First-principles data

HSE06 ΔSCF on r²SCAN+rVV10 geometries gives a Br atom (bonded to H, and to Si of the surface) of intact adsorbed HBr on bare (10-10) face of beta-Si3N4 (coverage 0.76 per nm²) (remark: its lab check passed, but had no case like this; at best metastable, as a reacted form is lower; less sure, as electrons probably drifted into a level that the hole pulls down) a binding energy Eb of the bromine 3d5/2 level with respect to the vacuum level of the surface without adsorbates (calibrated to one measured line) of 78.07 eV. PBEsol ΔSCF on r²SCAN+rVV10 geometries predicts that a Br atom (bonded to Si) of intact adsorbed SiBr4 on hydroxylated monoclinic HfO2 (-111) facet with 2.3 terminal OH and 2.3 μ-OH groups per nm² (coverage 0.76 per nm²) (remark: its lab check passed, but had no case like this; partly dissociated, with a bond stretched by over 18%; at best metastable, as a reacted form is lower) has a binding energy Eb of the bromine 3d5/2 level with respect to the vacuum level of the surface without adsorbates (calibrated to one measured line) of 73.86 eV. HSE06 ΔSCF on r²SCAN+rVV10 geometries predicts that a Br atom (in Br2Ti; bonded to Ti; one of 2 alike) of the adsorbed product of the step O-H* + O-TiBr3* → (O)2TiBr2* + HBr (earlier: TiBr4 binds at O-H and loses Br as HBr) on a-SiO2 (4.1 OH/nm²) (coverage 0.69 per nm²) (remark: its lab check passed, but had no case like this; one small patch, and a learned potential made the glass; the surface is metastable, as it has a lower form; the product may have lower forms) has a binding energy Eb of the bromine 3d5/2 level with respect to the vacuum level of the surface without adsorbates (calibrated to one measured line) of 75.25 eV. PBEsol ΔSCF on r²SCAN+rVV10 geometries gives a Br atom (in Br4Ti; bonded to Ti, and to 3 Mo of the surface; one of 2 alike) of reacted TiBr4 (split into Br2Ti (on Mo) and 2 × Br (on Mo)) on bare (110)-oriented molybdenum surface (coverage 0.89 per nm²) (remark: its lab check passed, but had no case like this; other products may be lower) a binding energy of the Br 3d5/2 photoemission line (zero at the Fermi level, calibrated using one measured line) of 69.90 eV. HSE06 ΔSCF on r²SCAN+rVV10 geometries predicts that a Br atom (no bond to the surface; accepting 5 H bonds from N) of reacted HBr (split into Br (with no bond to the surface) and H (on N)) on GaN(10-10) with one NH2 on each surface Ga atom and one H on each surface N atom (coverage 1.01 per nm²) (remark: its lab check passed, but had no case like this; other products may be lower) has a binding energy Eb of the bromine 3d5/2 level with respect to the vacuum level of the surface without adsorbates (calibrated to one measured line) of 71.82 eV.